{"formula": "MgSiP2", "sg": "Pna21", "xc": "r²SCAN", "average on-site force constant of Mg [N/m]": 101, "average on-site force constant of Si [N/m]": 240, "average on-site force constant of P [N/m]": 188}